Simulation summary

Formula	Symmetry	System	Theory	Remark	Result
ZnTe	-	N_Te–N_Te complex	DFT-HSE06	the host may rearrange around N_Te–N_Te(+2)	pairing energy for N_Te^-1 + N_Te^-1 + 4 h⁺ ⇌ (N_Te-N_Te)^+2 (positive = bound) 2.30 eV
cochromite (CoCr2O4)	-	(111) surface, top layer a half-occupied layer of Cr, then Co	r2SCAN+U	-	magnetic moment within the atomic spheres of the uppermost Cr atoms 2.86 μ_B; magnetic moment within the atomic spheres of the uppermost Co atoms 2.46 μ_B
Mg3HgTe4	P-43m, no. 215	(110) surface, top layer MgHgTe2, then Mg2Te2, from the bulk band edges	r2SCAN+rVV10	-	IP 6.0 eV
PtCr2Te6	P-31m, no. 162	-	r2SCAN+rVV10	-	monolayer work function 5.28 eV; M_tot (monolayer) 5.33 μB per formula unit; monolayer thickness between outermost atomic centers 3.29 Å; monolayer strain on release from the crystal -5.6 %; basal spacing of the crystal 5.84 Å; min. interlayer contact length 3.68 Å